Calculated properties

Within DD-r²SCAN, Ti on Ga's site in β-Ga2O3 [C2/m] (in its lowest form at each charge) (remark: not checked against measurements) is found to have a relaxation volume in charge state 0 of 3.7 Å^3.